| Formula | Space group | System | Method | Remark | Result | measured |
|---|---|---|---|---|---|---|
| CdZnW2O8 | P2 | -1.5% biaxial strain in the (100) plane | DFT (PBE) | - | average electron effective mass 1.87 m_e | - |
| CaTiCl₅ | C2/c | +0.75% [001] uniaxial strain | DFT (PBEsol) | - | magnetic moment 0.14 μB/atom | - |
| GeScGa₃Te₇ | P3m1 | - | rVV10 | - | formation energy from the elements -0.34 eV per atom | - |
| TiSi₂C₃ | I4̄m2 | +1% (001) biaxial strain | DFT (PBE) | without LO-TO splitting | ω_max(Γ) 795 cm⁻¹ | - |
| Ga₃Al₂N₂As₃ | R3m | - | MACE-MPA-0 (machine-learned potential) | - | elastic tensor component C44 31.50 GPa | - |
| β-pyrochlore CsOs₂O₆ | - | P = 9 GPa | r2SCAN meta-GGA | - | density of electronic states g(E) within roughly 0.4 eV on either side of the Fermi level 0.543 states/eV per atom | - |
| Sn₂SeTe | - | 2D sheet | RPBE | - | electron affinity 3.35 eV | - |
| HfZr₂TiO₈ | Cm | - | DFT (PBEsol) | - | V/N 13.4 Å^3/atom | - |
| B3 beryllium selenide | - | -1.2% [111] uniaxial strain | PBE+SOC | - | computed VBM–CBM gap 2.41 eV | unstrained BeSe (F-43m): band gap 4.0 eV |
| Mn4SeTe3 | P4mm | +0.5% biaxial strain in the (001) plane | r²SCAN+rVV10 | - | magnetic moment 0.00 μB/atom | - |
| WMoS₃Se | Cm | -1% (100) biaxial strain | PBE+D3(BJ) | - | V/N 17.6 Å^3/atom | - |
| LaYSb2 | P4/mmm | - | r2SCAN meta-GGA | - | V/N 32.7 Å^3/atom | - |
| MoRuCuAl₆ | I4mm | - | PET-OMat-S (machine-learned potential) | - | lowest q = 0 optical phonon frequency ν_opt (minus sign if imaginary) 76.10 cm⁻¹ | - |
| Ga4Se3S | Cm | - | DFT-LDA | - | formation energy from the elements -0.61 eV per atom | - |
| BaSrTi2O6 | Amm2 | +1% biaxial strain in the (001) plane | DFT (PBEsol) | without LO-TO splitting | ω_max(Γ) 688 cm⁻¹ | - |
| LiBiBr₆ | R3̄ | - | PET-MAD-S 1.6 (machine-learned potential) | - | elastic tensor component C44 2.77 GPa; Voigt-Reuss-Hill Poisson ratio ν_VRH 0.386; longitudinal acoustic velocity (polycrystalline average) 2.000 km s⁻¹; polycrystalline shear wave velocity 0.861 km s⁻¹; Debye temperature (elastic) 93.19 K | - |
| Co₂Cu | I4/mcm | P = 12 GPa | DFT (PBE) | - | computed VBM–CBM gap 0.00 eV | - |
| Ag₂Ni₃SbO₈ | R3̄m | - | DFT (PBEsol) | - | density of electronic states g(E) within roughly 0.4 eV on either side of the Fermi level 0.451 states/eV per atom; spin polarisation in the vicinity of the Fermi level 68.54 %; largest local spin magnetic moment μ_spin 0.770 Bohr magnetons | - |
| strontium titanate | P4mm | - | WC | doubtful: it includes the strain energy of another functional's geometry | relative energy E_rel (reference: R3m structure) -2.61 meV per atom | - |
| Fe₂PtNi | P2/m | +0.75% (001) biaxial strain | DFT (PBE) | - | density of electronic states g(E) within roughly 0.2 eV on either side of the Fermi level 0.918 states/eV per atom; ⟨v_F⟩ 3.018 10⁵ m/s; spin polarisation in the vicinity of the Fermi level -61.22 %; largest local spin magnetic moment μ_spin 2.825 Bohr magnetons; strain energy 1.738 meV per atom; average in-plane normal stress (+ tensile, − compressive) 2.783 GPa | - |
| Pb₂CGe | R3m | - | PET-OMat-S (machine-learned potential) | - | bulk elastic modulus 45 GPa | - |
| BeHgZn2Te4 | I-42m | - | HSE06@PBE | - | computed VBM–CBM gap 1.88 eV | - |
| ZnCdSn₄O₆ | Cm | (010) in-plane biaxial strain of +1.5%, no out-of-plane cell relaxation | DFT (PBE) | - | average electron effective mass 0.81 m_e | - |
| Fe₅Co₃B₄ | Cm | - | DFT-LDA | - | lattice parameter a 6.930 Å; b-axis lattice constant 4.093 Å; c 6.990 Å; ρ 8.365 g/cm^3; mean nearest-neighbour distance 2.075 Å; β (conventional cell) 90.21 degrees | - |